DFT results

Task: estimate the PBE0-D3(BJ)//ωB97X-D3(BJ) result for the gas-phase dissociation CH2FCF2 → CF2 + CH2F (parent molecule: 1,1,2-trifluoroethyl radical) (remark: not checked against measurements).
Answer: ΔE_diss(0 K) 2.62 eV

Q: What does PBE0-D3(BJ)//ωB97X-D3(BJ) give for the gas-phase dissociation Ta(NEt2)2 → Ta(NEt2) + NEt2 (remark: not checked against measurements)?
A: The ΔE_diss(0 K) is 3.91 eV.

Task: estimate the B2GP-PLYP-D3(BJ)//ωB97X-D3(BJ) result for the gas-phase dissociation P(tBu)Cl2 → PCl2 + tBu (remark: not checked against measurements).
Answer: ΔE_diss(0 K) 2.73 eV

Q: What does ωB97M-V//ωB97X-D3(BJ) give for the gas-phase dissociation TiF4(PMe3) → TiF3(PMe3) + F (remark: not checked against measurements)?
A: The ΔE_diss(0 K) is 5.18 eV.

Q: What does CCSD(T)//ωB97X-D3(BJ) give for the gas-phase dissociation MoMeCl4 → MoMeCl3 + Cl (remark: not checked against measurements; some of this molecule's thresholds have a large triples correction)?
A: The ΔE_diss(0 K) is 2.14 eV.

Q: What does B2GP-PLYP-D3(BJ)//ωB97X-D3(BJ) give for the gas-phase dissociation ZnEt(NHMe) → Zn(NHMe) + C2H5 (remark: not checked against measurements)?
A: The ΔE_diss(0 K) is 2.91 eV.

Q: What does ωB97M-V//ωB97X-D3(BJ) give for the gas-phase dissociation SiCl(OH)3 → SiCl(OH)2 + OH (remark: not checked against measurements)?
A: The ΔE_diss(0 K) is 5.80 eV.

Q: What does CCSD(T)//ωB97X-D3(BJ) give for the gas-phase dissociation Rh(SiH3) → Rh + SiH3 (remark: not checked against measurements; a ground state's spin is unsure; an atom's spin-orbit lowering may be too small)?
A: The ΔE_diss(0 K) is 2.85 eV.

Q: What does B2GP-PLYP-D3(BJ)//ωB97X-D3(BJ) give for the gas-phase dissociation TeMeBr → TeMe + Br (remark: not checked against measurements)?
A: The ΔE_diss(0 K) is 2.12 eV.

Task: estimate the PBE0-D3(BJ)//ωB97X-D3(BJ) result for the gas-phase dissociation Ru(acac)(cod) → Ru(cod) + acac (acac: acetylacetonato, cod: 1,5-cyclooctadiene) (remark: not checked against measurements).
Answer: ΔE_diss(0 K) 4.15 eV

Task: estimate the B2GP-PLYP-D3(BJ)//ωB97X-D3(BJ) result for the gas-phase dissociation Ta(OEt)2 → Ta(OEt) + OEt (remark: not checked against measurements; a ground state's spin is unsure; spin-contaminated; a structure keeps a stray imaginary mode).
Answer: ΔE_diss(0 K) 5.64 eV

Task: estimate the PBE0-D3(BJ)//ωB97X-D3(BJ) result for the gas-phase dissociation InMe2(NEt2) → InMe(NEt2) + CH3 (remark: not checked against measurements).
Answer: ΔE_diss(0 K) 2.61 eV

Task: estimate the B2GP-PLYP-D3(BJ)//ωB97X-D3(BJ) result for AlCl2(NSi2H6)(g) dissociating to AlCl2(g) and NSi2H6(g) (remark: not checked against measurements).
Answer: ΔE_diss(0 K) 4.87 eV

Task: estimate the B2GP-PLYP-D3(BJ)//ωB97X-D3(BJ) result for the gas-phase dissociation SiF(NMe2)3 → SiF(NMe2)2 + NMe2 (remark: not checked against measurements).
Answer: ΔE_diss(0 K) 4.32 eV

Q: What does r2SCAN-D4//ωB97X-D3(BJ) give for the gas-phase dissociation Sn(iPr)(NMe2) → Sn(iPr) + NMe2 (remark: not checked against measurements)?
A: The ΔE_diss(0 K) is 2.57 eV.

Task: estimate the B2GP-PLYP-D3(BJ)//ωB97X-D3(BJ) result for the dissociation of an isolated Fe(allyl) molecule into atomic iron and an allyl radical (remark: not checked against measurements; a ground state's spin is unsure).
Answer: ΔE_diss(0 K) 1.12 eV

Task: estimate the CCSD(T)//ωB97X-D3(BJ) result for the separation of gas-phase Sn(OAc) into neutral Sn and OAc fragments (remark: not checked against measurements; an atom's spin-orbit lowering may be too small).
Answer: ΔE_diss(0 K) 4.09 eV

Q: What does r2SCAN-D4//ωB97X-D3(BJ) give for the reaction CoCl2(OH2)(g) → CoCl(OH2)(g) + Cl(g) (remark: not checked against measurements)?
A: The ΔE_diss(0 K) is 3.78 eV.

Q: What does PBE0-D3(BJ)//ωB97X-D3(BJ) give for the separation of gas-phase Al(NH3) into neutral Al and NH3 fragments (remark: not checked against measurements; a structure keeps a stray imaginary mode)?
A: The ΔE_diss(0 K) is 0.57 eV.

Task: estimate the CCSD(T)//ωB97X-D3(BJ) result for the gas-phase dissociation SiH2Et → SiH2 + C2H5 (remark: not checked against measurements).
Answer: ΔE_diss(0 K) 2.57 eV

Q: What does B2GP-PLYP-D3(BJ)//ωB97X-D3(BJ) give for the reaction HfF2Cl(g) → HfFCl(g) + F(g) (remark: not checked against measurements)?
A: The ΔE_diss(0 K) is 6.79 eV.

Task: estimate the PBE0-D3(BJ)//ωB97X-D3(BJ) result for the reaction TeHF(g) → TeF(g) + H(g) (remark: not checked against measurements).
Answer: ΔE_diss(0 K) 2.56 eV

Q: What does PBE0-D3(BJ)//ωB97X-D3(BJ) give for bond breaking in a free BeF molecule to give neutral Be and F atoms (remark: not checked against measurements)?
A: The ΔE_diss(0 K) is 5.87 eV.

Task: estimate the PBE0-D3(BJ)//ωB97X-D3(BJ) result for the gas-phase dissociation VCl3(NHMe) → VCl3 + NHMe (remark: not checked against measurements).
Answer: ΔE_diss(0 K) 2.77 eV

Q: What does CCSD(T)//ωB97X-D3(BJ) give for the reaction HfF3Cl(g) → HfF2Cl(g) + F(g) (remark: not checked against measurements)?
A: The ΔE_diss(0 K) is 6.93 eV.

Task: estimate the PBE0-D3(BJ)//ωB97X-D3(BJ) result for the gas-phase dissociation MgCl(OtBu) → MgCl + OtBu (remark: not checked against measurements).
Answer: ΔE_diss(0 K) 3.85 eV

Q: What does B2GP-PLYP-D3(BJ)//ωB97X-D3(BJ) give for the gas-phase dissociation BHMe2 → BHMe + CH3 (remark: not checked against measurements)?
A: The ΔE_diss(0 K) is 4.36 eV.

Q: What does B2GP-PLYP-D3(BJ)//ωB97X-D3(BJ) give for the gas-phase dissociation Al(SiMe3)Cl2 → AlCl2 + SiMe3 (remark: not checked against measurements)?
A: The ΔE_diss(0 K) is 3.07 eV.

Task: estimate the B2GP-PLYP-D3(BJ)//ωB97X-D3(BJ) result for the gas-phase dissociation C5Me5 → C10H14 (SMILES C=C1C(C)=C(C)C(C)=C1C) + H (parent molecule: pentamethylcyclopentadienyl radical) (remark: not checked against measurements).
Answer: ΔE_diss(0 K) 2.06 eV

Task: estimate the ωB97M-V//ωB97X-D3(BJ) result for bond breaking in a free YBr molecule to give neutral Y and Br atoms (remark: not checked against measurements; includes a large, rough spin-orbit shift; an atom's spin-orbit lowering may be too small).
Answer: ΔE_diss(0 K) 4.44 eV

Task: estimate the PBE0-D3(BJ)//ωB97X-D3(BJ) result for the gas-phase dissociation RuF(OH) → Ru(OH) + F (remark: not checked against measurements).
Answer: ΔE_diss(0 K) 5.08 eV

Q: What does B2GP-PLYP-D3(BJ)//ωB97X-D3(BJ) give for the gas-phase dissociation Al(iBu)3 → Al(iBu)2 + iBu (remark: not checked against measurements)?
A: The ΔE_diss(0 K) is 3.34 eV.